First-principles data

Formula & Space group & System & Theory & Remark & Result & observed \\
\hline
RbCuBr$_3$ (rubidium copper bromide) & Pbcn, orthorhombic & (010) surface plane, film thickness 6.1 Å & DFT-PBEsol & not the ground state & ionization potential (IP) 4.91 eV & - \\
sinoite (disilicon dinitride oxide) & - & (010) surface plane, film thickness 11.1 Å & MACE-MPA-0 (machine-learned potential) & - & E$_{surf}$ 1.96 J m⁻² & - \\
RuGe2 & - & (111) film, about 14 Å thick, with Si for the outermost Ge & DFT-PBEsol & - & computed band gap 0.00 eV & - \\
CdO & F-43m & (110) surface, 9.0 Å film & DFT (r2SCAN) & doubtful: it includes the strain energy of another functional's geometry & E$_{surf}$ 0.94 J m⁻² & CdO (Fm-3m): mean surface energy = 0.5 J/m² (rough surface enthalpy from heat of dissolution of powder, heat of solution calorimetry) \\